At the DD-RSH-CAM level, Nb substituting for Sc (Nb$_{\mathrm{Sc}}$) in ordered Sc$_{0.125}$Al$_{0.875}$N (#8) (alloy with ordered site occupancies) shows a nearest-neighbour Nb–N distance, charge state -1 of 2.07 Å and an off-centre displacement of the Nb atom at charge -1 of 0.21 Å.
According to harmonic transition-state theory on rev-vdW-DF2, the reaction SiH3CH3* → CH3* + SiH3* on Si-terminated tetragonal MoSi2(112) precovered with 6.5 CH3 per nm² (1.24 nm² cell) (remark: this method missed its lab check on clean surfaces' barriers; the surface itself rearranges; the layer rearranges into a higher form than its reference, and a lower one may exist; the layer has a lower arrangement that the search missed; the barrier may be far too high, as the path may not begin at the reactant's lowest pose; counts from the reactant's rearranged layer; the top may be too high, as its layer is in a higher form than the reactant's; may include a further rebuilding of the surface) has a log10 of the reverse reaction rate per site in s⁻¹ at unit coverages and 300 °C of -6.3.
At the r2SCAN+rVV10 level, layered hexagonal ZnO doped with 8.33 cat% Be, held flat (epitaxially strained to the (0001) plane of the wurtzite phase at +2% biaxial strain, single Zn$_{44}$Be$_4$O$_{48}$ SQS) (remark: not checked against measurements) shows a lattice parameter a of 3.242 Å and a cell length c of 4.732 Å.
At the ωB97M-V/SMD//B3LYP-D4 with no outer waters level, the aqueous conversion of [Cu(C8H4O4)(H2O)5] (octahedral, doublet, ligand bound by 1 carboxyl O) to [Cu(C8H4O4)(H2O)3] (square pyramidal, doublet, ligand bound by 2 carboxyl O) (balanced by liquid water; ligand, in any protonation state: phthalate) (remark: not checked against measurements) shows a ΔG⦵ at 25 °C of -13.9 kJ/mol.
According to r2SCAN+rVV10, a shorted capacitor of monoclinic (P21/c) ZrO2 (001) between Ni(001) electrodes (8 cation planes, same lattice as the polar phase, twofold axis a lying along the polar phase's long axis, fcc Ni electrodes strained onto the film, abrupt monodomain) (remark: not checked against measurements) has a total energy referenced to the corresponding polar-phase capacitor of -44 meV per formula unit and an interface and electrostatic-field part of the energy difference from the polar capacitor of -0.14 J m⁻².
According to r2SCAN molecular dynamics, one impact of a neutral 25 eV F atom on MoS$_2$ (monolayer) (θ = 0° from the surface normal, impact parameters b$_1$ = 1.44 Å and b$_2$ = 1.89 Å (both top-layer S), T$_{slab}$ = 0 K, depth = 0 at the topmost host atom, negative above) (remark: one trajectory, not a mean) has a ΔPE at 0.6 fs of -0.46 eV, a ΔPE at 4.5 fs of -0.68 eV, a ΔPE at 8.4 fs of -0.89 eV, a ΔPE at 12.3 fs of -0.08 eV, a ΔPE at 16.3 fs of 3.74 eV and a ΔPE at 20.8 fs of 6.02 eV.
According to DD-r2SCAN, a vacancy on the O sublattice neighboring S substituting for O (V$_{\mathrm{O}}$–S$_{\mathrm{O}}$) in monoclinic gallium sesquioxide (at O sites with 3 Ga neighbors (average 1.91 Å) and 3 Ga neighbors (average 1.91 Å), spin moment 1 μB in the +1 charge state and 0 μB in the 0 charge state, with the 0 charge state in a metastable structure) (remark: one charge is never the lowest (negative U); such values missed their lab check) has an energy released on relaxing charge state +1 from the equilibrium geometry of charge state 0 to its own of 1.87 eV and an energy released on relaxing charge state 0 from the equilibrium geometry of charge state +1 to its own of 1.34 eV.
At the optB88-vdW//rev-vdW-DF2 level, the reaction 1/2 W(s) + SiH4(g) → 1/2 WSi2(s) + 2 H2(g) (remark: not checked against measurements) shows an electronic energy of reaction of -0.47 eV, a reaction free energy at 200 °C with each gas at 1 bar of -0.96 eV, a reaction free energy at 300 °C with each gas at 1 bar of -1.05 eV and a reaction free energy at 400 °C with each gas at 1 bar of -1.15 eV.
At the RPBE//rev-vdW-DF2 level, the reaction HCOOH* → HCO* + OH* on Rh(211) precovered with 1.7 hfac per nm² (1.78 nm² cell, hfac: hexafluoroacetylacetonate) (remark: the layer has a lower arrangement that the search missed; the search may have missed a lower arrangement of the layer; the clean surface's cell may differ in width) shows a ΔE$_{TS}$ relative to the clean surface (gas-phase reference for both) of 0.15 eV.
According to HSE06 (relaxed in HSE06) + transition-state theory with r2SCAN prefactors, interstitial H in amorphous In2O3 (180-atom sample no. 7) (remark: a learned potential made the glass; the activation energy is too high, to judge by measurements) has a log D (base 10, D in cm²/s) for the +1 charge state at 100 °C of -17.2, a log D (base 10, D in cm²/s) for the +1 charge state at 200 °C of -14.0 and a log D (base 10, D in cm²/s) for the +1 charge state at 300 °C of -12.0.
At the ωB97M-V//ωB97X-D3(BJ) level, the gas-phase oxidative addition Rh(Me-amd)(CO) + CH4 → RhH(Me-amd)(CH3)(CO) (Me-amd: N,N'-dimethylacetamidinate) (remark: this method missed its lab check on transition metals' reaction enthalpies) shows a reaction enthalpy ΔH$_r$ (298 K) of -17.2 kJ/mol, a free enthalpy of reaction Δ$_r$G at 100 °C and 1 bar of 32.3 kJ/mol, a free enthalpy of reaction Δ$_r$G at 200 °C and 1 bar of 45.8 kJ/mol, a free enthalpy of reaction Δ$_r$G at 300 °C and 1 bar of 59.1 kJ/mol and a free enthalpy of reaction Δ$_r$G at 400 °C and 1 bar of 72.2 kJ/mol.
According to PBEsol on HSE06 geometries, Ca in an interstitial position (Ca$_{\mathrm{i}}$) in Si (elemental silicon) (charge 0, spin 1, about C3v symmetry, nucleus: Si with 4 Si at 2.33 to 2.49 Å and 1 Ca at 2.82 Å, 2.82 Å from the atom with the most spin, mean of 3 alike) (remark: probably depends on the cell's size) has a spin density integrated over the atom's Voronoi cell of 0.061 electrons.
According to r2SCAN+rVV10, the reaction Bi (adatom) + Si (top layer) → Bi (top layer) + Si (adatom) (incorporation of an adatom) on biaxially strained (−3.0%) clean Si(001)-(2×1) (periodic surface cell, 2.22 nm²) has an average distance from the Bi adatom to its bonded host neighbors of 2.67 Å and a mean Bi-host bond distance (Bi in the surface layer) of 2.69 Å.
At the r2SCAN+rVV10 level, a gain peak (mostly the umbrella of CH3 bonded to Si) in the infrared difference spectrum (after less before, reacting groups only, field normal to the surface, 20 cm-1 line width) of the step SiMe3* → SiMe2* + Me* (earlier: SiMe3(NMe2) dissociates at its bond to NMe2) on bare (111)-oriented Ir (supercell cross-section 1.0 nm²) (remark: not checked against measurements; the product may have lower forms) shows a gain in integrated IR intensity per cell, taken as that of one line of matching height of 4.2 km/mol.
At the HSE06 on r2SCAN geometries level, an O atom (bonded to 4 Zn; 3.44 Å from the defect) at an O vacancy (charge +2; the missing O was bonded to 1 In and 3 Zn; nearest metals Zn at 2.4 Å, In at 2.4 Å, Zn at 2.5 Å, Zn at 2.7 Å and Zn at 2.9 Å) in a-InZnO (In:Zn = 1:3) (remark: such values missed their lab check; a learned potential made the glass) shows an electric quadrupole coupling constant C_Q of the O-17 nucleus of -2.21 MHz.
At the DFT (r2SCAN) level, an In atom (bonded to 6 O at 2.07 to 2.62 Å) in a-InZnO (In:Zn = 1:1) (no defects, quench #7) (remark: such values missed their lab check, which had only other elements; a learned potential made the glass) shows a ¹¹⁵In quadrupole coupling C_Q (eQV_zz/h) of 281 MHz and an asymmetry parameter η of the electric field gradient tensor of 0.36.